Compound & Symmetry & Theory & Result \\
\hline
HfSnN2 & R-3m & r²SCAN & crystallographic density D$_{x}$ 9.66 g/cm^3; ΔE vs. competing phases 418 meV/atom; density of states at the Fermi energy 0.06 per eV per atom \\
Sr2OTe & P4/nmm & r²SCAN & crystallographic density D$_{x}$ 4.86 g/cm^3; cohesive energy per atom 4.68 eV atom⁻¹ \\
CuCo2Se3 & Cmcm & r²SCAN+rVV10 & crystallographic density D$_{x}$ 6.40 g/cm^3; ΔE vs. competing phases 220 meV/atom; cohesive energy per atom 3.81 eV atom⁻¹; density of states at the Fermi energy 0.56 per eV per atom \\
IrSTh$_{2}$ & Cmcm, no. 63 & r²SCAN & crystallographic density D$_{x}$ 11.94 g/cm^3; ΔE vs. competing phases 47 meV/atom; cohesive energy per atom 7.02 eV atom⁻¹; density of states at the Fermi energy 0.62 per eV per atom \\
Al$_{3}$O$_{5}$ & P$\bar{1}$, no. 2 & r²SCAN & crystallographic density D$_{x}$ 3.47 g/cm^3; ΔE vs. competing phases 67 meV/atom; cohesive energy per atom 6.16 eV atom⁻¹ \\
SrCuAsF7 & P21/m & r²SCAN & crystallographic density D$_{x}$ 3.83 g/cm^3; ΔE vs. competing phases 42 meV/atom; cohesive energy per atom 4.17 eV atom⁻¹ \\
BeSb$_{2}$ & R$\bar{3}$m, no. 166 & r²SCAN+rVV10 & crystallographic density D$_{x}$ 5.11 g/cm^3; ΔE vs. competing phases 498 meV/atom; cohesive energy per atom 2.65 eV atom⁻¹; density of states at the Fermi energy 0.11 per eV per atom \\
MgCoPt2 & P4/mmm & PBEsol & crystallographic density D$_{x}$ 13.88 g/cm^3; ΔE vs. competing phases 96 meV/atom; density of states at the Fermi energy 0.72 per eV per atom \\